| formula | symmetry | system | theory | remark | ΔE vs. FM start [meV per Mn atom] |
|---|---|---|---|---|---|
| Mn-Sn compound Mn2Sn | P-62m | no spin | vdW-DF-cx | doubtful: it includes the strain energy of another functional's geometry | 341.9 |
| Y3MnAl3SiGe | P-6 | spins alternating (10-11) planes | DFT (r2SCAN) | doubtful: it includes the strain energy of another functional's geometry | -165.6 |